compound	case	theory	remark	result
TaCl₅ on chlorinated monoclinic HfO₂(1̄11) with 2.3 terminal and 6.9 bridging Cl per nm²	coverage 0.76 × 10¹⁴ cm⁻², molecular state	r²SCAN+rVV10 in VASP	not checked against measurements	adsorption energy (negative if bound) -0.69 eV
α-cristobalite SiO₂(101) with a single-silanol density of 4.9 nm⁻²	band of the rock of CH3 bonded to N (the 2nd highest in wavenumber of 3 such; 3 modes per cell) at the reacting site after the step Mg-O-H* + Hf(NMe2)4 → Mg-O-Hf(NMe2)3* + HNMe2 (earlier: MgCp2 binds at O-H and loses Cp as CpH, then H2O replaces the grafted group's Cp with OH, releasing CpH), 1.6 nm² supercell	r²SCAN+rVV10	such values missed their lab check in r2SCAN+rVV10; the product may have lower forms	harmonic wavenumber (intensity-weighted mean) 1155 cm-1; harmonic wavenumber with D in place of H 929 cm-1